Simulation summary

one H substituting for O in amorphous In-Ga-Zn oxide (In:Ga:Zn = 4:2:3), defect charge +1, H bridging Zn and In at 1.62 and 2.01 Å respectively, H to nearest O 2.65 Å | r2SCAN (remark: a learned potential made the glass; this method's wavenumbers just missed their lab check) | highest harmonic wavenumber of H: 1642 cm-1 | Bader charge of H: -0.45 e
hexagonal ZnO (P63mc) in which Ta substitutes for 2.08% of the Zn (dopant concentration 8.8×10²⁰ cm⁻³), ordered neutral dopants, r2SCAN lattice parameters of the pristine host, site symmetry 3m, spin-orbit coupling neglected | LAK on r2SCAN geometries (remark: not checked against measurements; one dopant per cell can't show mixed charge states) | number of free electrons per dopant: 1
amorphous In-Ga-Zn oxide (In:Ga:Zn = 4:1:1), Ga atom (bonded to 4 O at 1.81 to 1.88 Å) (the higher in coupling of 2 such), defect-free, quenched sample 2 | LAK on r2SCAN geometries (remark: such values missed their lab check; a learned potential made the glass) | quadrupole coupling C_Q of ⁷¹Ga: 14.5 MHz
the reaction hfac* + CH3OH* → Hhfac* + CH3O* on Rh(211), Hhfac: hexafluoroacetylacetone (enol), hfac: hexafluoroacetylacetonate | rev-vdW-DF2 | O-H distance in the transition state (breaking bond): 1.27 Å | O-H distance in the transition state (forming bond): 1.18 Å | magnitude of the transition state's imaginary frequency (rigid slab): 751 cm-1 | net Bader charge on the adsorbate in the transition state: -0.95 e | zero-point correction to the forward barrier: -0.09 eV
amorphous phase of InGaZnO$_4$ (270 K/ps quench), O atom (bonded to 1 In, 1 Ga and 1 Zn; 3.71 Å from the defect) at an O vacancy holding one H (charge -1; as H on metal; the missing O was bonded to 2 In, 1 Ga and 1 Zn; nearest metals In at 1.9 Å, Ga at 1.9 Å, Zn at 2.0 Å, In at 2.7 Å and Ga at 3.6 Å) | HSE06 on r2SCAN geometries (remark: such values missed their lab check; a learned potential made the glass; it may ionize in a larger cell; metals trap two of the electrons, and in HSE06 such forms are almost never as stable as charge +1) | quadrupole coupling C_Q of ¹⁷O: 5.78 MHz
amorphous In-Ga-Zn oxide (In:Ga:Zn = 2:1:2), In atom (bonded to 5 O; 3.00 Å from the defect) at interstitial H (charge -1; as H on metal; nearest metals Zn at 1.8 Å, In at 1.8 Å, Zn at 3.0 Å, Ga at 3.0 Å and In at 3.0 Å) | LAK on r2SCAN geometries (remark: such values missed their lab check, which had only other elements; a learned potential made the glass; usually not the lowest form at this charge; includes a lasting rearrangement of the glass) | quadrupole coupling C_Q of ¹¹⁵In: 137 MHz
gaseous InFI, name: fluoroiodoindium | binary-encounter-Bethe (BEB) theory on Hartree-Fock orbitals with an ωB97M-V threshold (remark: not checked against measurements) | total electron-impact ionization cross section at 10 eV: 0.130 Å² | total electron-impact ionization cross section at 12 eV: 0.876 Å² | total electron-impact ionization cross section at 15 eV: 2.39 Å² | total electron-impact ionization cross section at 20 eV: 4.59 Å² | total electron-impact ionization cross section at 30 eV: 7.18 Å² | total electron-impact ionization cross section at 50 eV: 9.23 Å²
Si(111), with one Cl on each top Si atom, after replacing 5.2 Cl per nm² by F, removal of one surface atom as SiF(g), 1.15 nm² cell | RPBE//r2SCAN+rVV10 (remark: not checked against measurements; an upper bound) | removal energy (at the easiest site found, with any ligands taken from the surface): 5.01 eV
the reaction MoCl5(g) + 5 SiH(CH3)3(g) → Mo(s) + 5 SiCl(CH3)3(g) + 5/2 H2(g) | RPBE//rev-vdW-DF2 (remark: this method missed its lab check, putting depositions too far uphill) | electronic reaction energy: -3.98 eV | reaction free energy with each gas at 1 bar (200 °C): -4.64 eV | reaction free energy with each gas at 1 bar (300 °C): -4.77 eV | reaction free energy with each gas at 1 bar (400 °C): -4.89 eV
the gas-phase dissociative ionization e⁻ + SiI(OMe) → SiI + OCH3⁺ (rearranged) + 2 e⁻ | B2GP-PLYP-D3(BJ)//ωB97X-D3(BJ) (remark: not checked against measurements) | thermochemical threshold energy at 0 K: 11.84 eV
the aqueous cleavage of the Si-Cl bond of SiCl(OH)2-Cl by water (helped by HF), 3 further explicit waters, etchant at 1 mol/L, associative path | ωB97M-V/C-PCM//B3LYP-D4 (remark: this method missed its lab check) | Gibbs energy of the reactant complex relative to the separated reactants (25 °C): 16.0 kJ/mol | Gibbs energy of the first transition state relative to the separated reactants (Si-O forms, 25 °C): 47.7 kJ/mol | Gibbs energy of the intermediate relative to the separated reactants (adduct, 25 °C): 30.5 kJ/mol | Gibbs energy of the second transition state relative to the separated reactants (Si-Cl breaks and 3 H transfers, 25 °C): 37.1 kJ/mol | Gibbs energy of the product complex relative to the separated reactants (25 °C): -7.2 kJ/mol
HfO2 on Ge(001), model's 5 O atoms bonded to one Ge and one Hf in the amorphous HfO2 in a stack | PBEsol on HSE06 geometries (remark: atoms' shifts narrowly missed their lab check; one small model of the interface) | mean initial-state O 1s binding-energy shift (relative to the mean line inside the amorphous HfO2): 0.46 eV | lowest initial-state O 1s binding-energy shift (relative to the mean line inside the amorphous HfO2): 0.23 eV | highest initial-state O 1s binding-energy shift (relative to the mean line inside the amorphous HfO2): 0.72 eV
rutile TiO2 with 2 Al for Ti and 1 O vacancy in 16 formula units, lowest arrangement found, (100) film at +1% biaxial strain, space group P1, the ideal rutile cell's axes | PBEsol on r2SCAN+rVV10 geometries (remark: not checked against measurements; the rutile cell can't hold a distortion that may lower it) | mean Born effective charge of O along a: -2.70 e | mean Born effective charge of O along b: -2.77 e | mean Born effective charge of O along c: -3.40 e
CH$_2$C(CH$_2$)NH$_2$ adsorbed at the Ni-terminated (100) face of δ-Ni$_2$Si, with axes b < a < c | optB88-vdW//rev-vdW-DF2 (remark: the same calculation in rev-vdW-DF2 missed its lab check) | formation energy (against CH4(g), NH3(g) and H2(g)): 1.90 eV
otherwise clean Si0.75Ge0.25(001)-2×1, reaction Cl* + H* → HCl(g) (recombinative desorption) at the two atoms of one dimer (Si-Cl and Si-H), 2.41 nm² cell | rev-vdW-DF2//r2SCAN+rVV10 (remark: not checked against measurements; one random arrangement of the alloy; the surface rearranged as it relaxed) | reaction energy (to the separated products): 2.60 eV | reaction energy (to the adsorbed products, before desorption): 2.22 eV | desorption energy of the gaseous product: 0.39 eV
uncovered Ir(111) surface, reaction ZnEt* → Zn* + Et* (further dissociation; following ZnEt2 → ZnEt* + Et*; the grafted Zn is bonded to three Ir of the surface), lateral cell area of 1.02 nm² | rev-vdW-DF2//r2SCAN+rVV10 (remark: not checked against measurements) | activation barrier: 0.36 eV | reverse barrier: 0.27 eV
Sc-doped, O-deficient tetragonal Hf$_{0.5}$Zr$_{0.5}$O$_2$ (P42/nmc) with Sc on 6.25% of cation sites and compensating vacancies on 1.56% of O sites, epitaxially strained to the (001) plane of the polar phase at -2% biaxial strain, in its own lowest-energy orientation, single Hf$_{15}$Zr$_{15}$Sc$_2$O$_{63}$ SQS | PBEsol (remark: not checked against measurements) | mean optical permittivity: 5.37
polar orthorhombic (Pca21) HfO$_2$, (001) film, biaxial strain ε = -1%, uniform switching, tetragonal pathway | HSE06 on r2SCAN+rVV10 geometries (remark: not checked against measurements) | switching barrier: 82.4 meV per formula unit
gas-phase reaction PCl2(SMe) → PCl2 + SMe | a collision-limit estimate on ωB97M(2)//PBE0-D3(BJ) (remark: not checked against measurements) | log10 of an upper bound on the high-pressure rate constant in s⁻¹ (200 °C): -10.2 | log10 of an upper bound on the high-pressure rate constant in s⁻¹ (300 °C): -5.1 | log10 of an upper bound on the high-pressure rate constant in s⁻¹ (400 °C): -1.6
baddeleyite (zirconia), pair made of a H interstitial and a H interstitial, charge +1, spin 1/2, about C1 symmetry, nucleus: Zr with 7 O at 2.05 to 2.29 Å, 3.32 Å from the atom with the most spin | PBEsol on HSE06 geometries (remark: not checked against measurements; this charge is never the stable one) | quadrupole coupling eQVzz/h of ⁹¹Zr: -21.1 MHz
Ti(CH3NCH2)(N(CH3)2)2Cp adsorbed on Si-terminated TiSi(210) (axes b < c < a) | rev-vdW-DF2 (remark: some starts fell apart, so it may be short-lived) | longest C-C bond length within the adsorbate: 1.42 Å
rutile TiO$_2$ with 2 Y_Ti and 1 V_O per 16-f.u. cell, most favorable arrangement found, P1 symmetry, no external stress | r2SCAN+rVV10 (remark: not checked against measurements; the rutile cell is partly reconstructed; the rutile cell can't hold a distortion that may lower it) | effective coordination number of Y: 6 | largest displacement of Y from its ideal site: 0.30 Å | largest displacement of O from its ideal site: 0.41 Å
cobalt disilicide (Fm-3m), Rh at the Si position | RPBE + defect scattering theory (remark: not checked against measurements) | residual resistivity in the dilute limit: 27.5 μΩ cm per at.%
fluorine-doped silicate glass (SiOF) with 7 at% F (Si$_{36}$F$_8$O$_{68}$ supercell), reaction Si-F + H2O → Si-OH + HF of one molecule with one Si-F bond, for a single 1.58 Å bond judged typical, the attacked silicon binding fluorine at 1.58 Å and three oxygen atoms at 1.60, 1.61 and 1.61 Å, the leaving fluorine binding 1 Si | r2SCAN+rVV10 (remark: this method missed its lab check on reaction energies; the glass is a bond-switching model) | reaction energy (from the free gas and the empty glass, with the by-product removed to the gas, negative if favourable): 0.29 eV